Simulation summary

Within r²SCAN+D3(BJ)-ATM, ZnCd3SeS2Te (space group Cm) is found to have a ΔH_mix relative to Zn₄SeS₂Te (Cm) and Cd₄SeS₂Te (Cm) of 27.76 meV/atom.